At the LAK on r2SCAN geometries level, an O atom (bonded to 3 Ga; 2.65 Å from the defect) at an O vacancy with one H 3.0 Å away (charge +1; as H on metal; the missing O was bonded to 2 In and 2 Ga; the metals nearest to the vacant site are In at 2.2 Å, Ga at 2.4 Å, Ga at 2.4 Å, In at 2.8 Å and Ga at 3.4 Å) in amorphous indium-gallium oxide (1:1 In:Ga) (remark: such values missed their lab check; a learned potential made the glass) shows a quadrupole coupling C_Q of ¹⁷O of 3.86 MHz.
At the r2SCAN meta-GGA level, an O atom (bonded to 4 Zn; 3.14 Å from the defect) at an O vacancy holding one H (charge +1; as H on metal; the missing O was bonded to 2 Ga and 1 Zn; nearest metals Ga at 1.8 Å, Zn at 2.1 Å, Ga at 2.8 Å, Zn at 2.9 Å and Ga at 3.2 Å) in amorphous Ga-Zn oxide (Ga:Zn = 1:1) (remark: such values missed their lab check; a learned potential made the glass) shows a quadrupole coupling C_Q of ¹⁷O of -3.64 MHz and a field-gradient asymmetry η of 0.59.
According to HSE06 on r2SCAN geometries, an O atom (of a hydroxyl; neighbours Zn at 1.95 Å (which has 5 O), In at 2.10 Å (6 O); H at 0.983 Å; 0.98 Å from the defect) at interstitial H (charge +1; as a hydroxyl; nearest metals Zn at 2.3 Å, In at 2.6 Å, Ga at 2.8 Å, Zn at 2.9 Å and Ga at 2.9 Å) in non-crystalline In–Ga–Zn oxide with [In]:[Ga]:[Zn] = 1:3:2 (remark: such values missed their lab check; a learned potential made the glass; includes a lasting rearrangement of the glass; the sign means little, as η is near 1) has a quadrupole coupling C_Q of ¹⁷O of 6.16 MHz and a field-gradient asymmetry η of 0.80.
According to HSE06 on r2SCAN geometries, an O atom (bonded to 1 In, 1 Ga and 2 Zn; 3.97 Å from the defect) at interstitial H (charge +1; as a hydroxyl; nearest metals In at 2.6 Å, In at 2.7 Å, In at 2.8 Å, In at 2.9 Å and Ga at 3.1 Å) in non-crystalline In–Ga–Zn oxide with [In]:[Ga]:[Zn] = 4:2:3 (remark: such values missed their lab check; a learned potential made the glass) has a quadrupole coupling C_Q of ¹⁷O of -2.61 MHz.
According to r2SCAN meta-GGA, an O atom (bonded to 1 In and 2 Ga at 1.85 to 2.20 Å) in non-crystalline In–Ga–Zn oxide with [In]:[Ga]:[Zn] = 1:4:1 (melt-quench model no. 3, without defects) (remark: such values missed their lab check; a learned potential made the glass) has a quadrupole coupling C_Q of ¹⁷O of 5.54 MHz and a field-gradient asymmetry η of 0.48.
According to LAK on r2SCAN geometries, an O atom (bonded to 2 Ga and 1 Zn; 2.43 Å from the defect) at interstitial H (charge -1; as H on metal; nearest metals Zn at 1.6 Å, Ga at 1.7 Å, Ga at 3.5 Å, In at 3.5 Å and In at 3.6 Å) in amorphous In-Ga-Zn oxide (In:Ga:Zn = 1:1:2) (remark: such values missed their lab check; a learned potential made the glass; usually not the lowest form at this charge) has a quadrupole coupling C_Q of ¹⁷O of 5.14 MHz.
At the LAK on r2SCAN geometries level, an O atom (neighbours In at 2.09 Å (which has 5 O), In at 2.10 Å (5 O), In at 2.14 Å (6 O); 2.57 Å from the defect) at interstitial H (charge -1; as H on metal; nearest metals In at 1.8 Å, In at 2.2 Å, Ga at 3.0 Å, Zn at 3.6 Å and In at 3.7 Å) in non-crystalline In–Ga–Zn oxide with [In]:[Ga]:[Zn] = 3:2:1 (remark: such values missed their lab check; a learned potential made the glass; usually not the lowest form at this charge; includes a lasting rearrangement of the glass; the sign means little, as η is near 1) shows a quadrupole coupling C_Q of ¹⁷O of 3.92 MHz and a field-gradient asymmetry η of 0.96.
According to HSE06 on r2SCAN geometries, an O atom (bonded to 4 In at 2.08 to 2.28 Å) (the lower in coupling of 2 such) in amorphous In2O3 (defect-free, quenched sample 7) (remark: such values missed their lab check; a learned potential made the glass; the sign means little, as η is near 1) has a quadrupole coupling C_Q of ¹⁷O of -2.32 MHz.
At the LAK on r2SCAN geometries level, an O atom (bonded to 1 In and 3 Zn; 3.25 Å from the defect) at an O vacancy (charge 0; the missing O was bonded to 2 In and 2 Zn; nearest metals In at 1.5 Å, Zn at 1.9 Å, Zn at 2.4 Å, In at 2.5 Å and Zn at 2.9 Å) in amorphous indium-zinc oxide (1:2 In:Zn) (remark: such values missed their lab check; a learned potential made the glass; includes a lasting rearrangement of the glass) shows a quadrupole coupling C_Q of ¹⁷O of 2.97 MHz.
At the LAK on r2SCAN geometries level, an O atom (bonded to 1 In and 2 Ga; 2.88 Å from the defect) at an O vacancy holding one H (charge -1; as H on metal; the missing O was bonded to 1 In, 1 Ga and 1 Zn; nearest metals In at 1.8 Å, Zn at 2.1 Å, Ga at 2.3 Å, In at 3.2 Å and In at 3.3 Å) in non-crystalline In–Ga–Zn oxide with [In]:[Ga]:[Zn] = 2:3:1 (remark: such values missed their lab check; a learned potential made the glass; it may ionize in a larger cell; metals trap two of the electrons, and in HSE06 such forms are almost never as stable as charge +1; includes a lasting rearrangement of the glass) shows a quadrupole coupling C_Q of ¹⁷O of 3.41 MHz.
At the r2SCAN meta-GGA level, an O atom (of a hydroxyl; neighbours Ga at 1.84 Å (which has 4 O), Zn at 2.00 Å (4 O); H at 0.973 Å; 0.97 Å from the defect) at interstitial H (charge +1; as a hydroxyl; nearest metals Ga at 2.5 Å, Zn at 2.6 Å, Ga at 3.2 Å, Zn at 3.3 Å and Ga at 3.3 Å) in amorphous gallium-zinc oxide (2:1 Ga:Zn) (remark: such values missed their lab check; a learned potential made the glass; includes a lasting rearrangement of the glass; the sign means little, as η is near 1) shows a quadrupole coupling C_Q of ¹⁷O of 7.31 MHz and a field-gradient asymmetry η of 0.87.
According to HSE06 on r2SCAN geometries, an O atom (bonded to 3 In at 2.00 to 2.11 Å) in amorphous indium-zinc oxide (2:1 In:Zn) (melt-quench model no. 7, without defects) (remark: such values missed their lab check; a learned potential made the glass) has a quadrupole coupling C_Q of ¹⁷O of 4.91 MHz.